With SG4, we obtain for neutral antisite Ru on the Mo sublattice in IrMoRuW [Pmmm] (32-atom host supercell) an average DOS within approximately ±0.4 eV of the Fermi level of 0.773 states/eV per atom.
With PBEsol+SOC, we obtain for AgCr2CuS6Sb [C2] a maximum local spin moment of 2.683 Bohr magnetons and a largest magnitude of the atomic orbital moment μL of 0.027 Bohr magnetons.